compound & symmetry & case & method & remark & result \\
\hline
ordered Sc₀.₅In₀.₂₅Al₀.₂₅N & R3m & R3m order with 20% unlike pairs & DFT (PBEsol) & - & atomic volume 10.8 A^3/atom \\
Ta2NbC3 & Ima2 & - & DFT (LDA) & - & E_f -0.11 eV atom⁻¹ \\
LuZrNO2 & Pmma & - & MACE-MPA-0 (machine-learned potential) & without LO-TO splitting & top zone-centre optical mode 930 cm^-1 \\
Co₃PdGe₂Si₂ & Pm & - & DFT (PBE) & - & calculated density 7.550 g/cm3; ⟨d_NN⟩ 2.330 Å; unit-cell parameter a 5.358 Å; unit-cell edge length b 3.244 Å; c lattice constant 6.132 Å; angle between the a and c axes of the conventional cell 90.89 deg \\